Computed values

cubic Fe3Ag in Pm-3m by PET-OMat-S (machine-learned potential) -> longitudinal wave velocity of the polycrystalline aggregate 4.412 km s⁻¹, isotropic aggregate VS 1.855 km s⁻¹, Debye temperature from elastic constants 262.9 K